Simulation summary

At the r2SCAN's bands with HSE06's correction to the gap (without spin-orbit coupling) level, LiSbO3 in R-3 (temperature: 300, carriers: electrons, doping: 19) shows a calculated band gap of the bands used of 5.00 eV.